Computed values

Crystal	Symmetry	System	Theory	Remark	me* [mₑ]	observed
ScAlO3	C2/m	-	PBE	doubtful	1.43	-
orthorhombic WMoSe₂Te₂	Imm2	-	PBE+D3(BJ)	-	0.49	-
hexagonal RbScO₂	P6₃/mmc	(0001)-plane biaxial strain: -4.5%	PBE	-	0.59	-
tetragonal Ag₄HfS₄	I-42m	-	PBE	-	0.32	-
orthorhombic Ba₃Ti₂ZrO₉	Cmmm	-	PBE	-	0.66	-
MgZn3SeTe3	P3m1	at 3 GPa	PBEsol	-	0.11	-
Na2SiO3	Cmc21	-2.4% biaxial strain in the (010) plane	revPBE	-	0.48	-
ordered W₀.₅Mo₀.₅Te₂	-	two-dimensional (2D) nanosheet, uniaxial Δa/a0 = +1.5%, with a the shortest lattice vector	GLLB-SC	-	0.39	-
rhombohedral Y₆ScGaN₈	R-3m	-	r2SCAN	-	0.30	-
monoclinic HfS₃ (hafnium trisulphide)	P2₁/m	(001)-plane biaxial strain: +3%	LDA	doubtful	0.66	-
cubic Ag₂LiScBr₆	Fm-3m	at 6 GPa	GLLB-SC	-	0.28	-
tetragonal GaNbO₄ (gallium orthoniobate)	P-4m2	-	r2SCAN	doubtful	0.76	-
hexagonal GeO₂ (germanium(IV) oxide)	P6₂22	same cell size and shape as TiO₂	r2SCAN+D3(BJ)	-	0.30	-
trigonal ordered AlAs₀.₅Sb₀.₅	P3m1	-	RPBE	doubtful: the gap is so narrow that the bands may be inverted	0.09	-
monoclinic YSc₂InN₄	P2/m	-1% [001] uniaxial strain	r2SCAN	-	0.33	-
hexagonal ZnSe (zinc monoselenide)	P6₃mc	-	r2SCAN	-	0.13	ZnSe (zincblende, F-43m): electron mass = 0.14 m_e (300 K)
monoclinic BiSb₃Se₄Te₂	Pm	(001)-plane biaxial strain: -1.5%	PBE+D3(BJ)	doubtful	0.12	-
Ca2TiSnO6	P4/mmm	at 9 GPa	GLLB-SC	doubtful	0.80	-
orthorhombic Be₃MgO₄	Amm2	-	PBE	-	0.49	-
Ga2AlPAs2	P3m1	-	SCAN	-	0.08	-
monoclinic YSc₄In₂N₇	Cm	uniaxial [010] strain of +3.6%, laterally clamped	PBEsol	-	0.39	-
monoclinic HfSnTi₂O₈	P2	-	r2SCAN	-	1.36	-
monoclinic MgCd₂Se₃	P2₁	-1% [010] uniaxial strain	mBJ	-	0.22	-
monoclinic TiSiO₄ (titanium orthosilicate)	P2	-	AM05	doubtful	5.79	-
monoclinic MgZnSi₂N₄	P2₁	(001) plane strained biaxially by +1.5%, remaining dimensions unchanged	PBEsol	-	0.34	-
monoclinic TiWO₅	Pm	(001)-plane biaxial strain: -2%	r2SCAN	-	0.66	-
monoclinic Au₂In₂SSe₃	C2	-	PW91	-	0.27	-
orthorhombic W₃MoSe₄Te₄	Pmm2	-2% [001] uniaxial strain	PBE+D3(BJ)	-	0.55	-
monoclinic ordered Ge₀.₂₅Si₀.₇₅O₂	C2/m	+1% [001] uniaxial strain	PBE	-	0.42	-
Na2Nb2O3Se3	R3	on the lattice of Na2Nb2O3S3	PBE	-	0.68	-
orthorhombic Li₂HOCl	Pnma	(001) plane strained biaxially by +2.4%, remaining dimensions unchanged	PBEsol	-	0.56	-
rhombohedral AsAlO₃	R3m	at 3 GPa	r2SCAN	-	0.69	-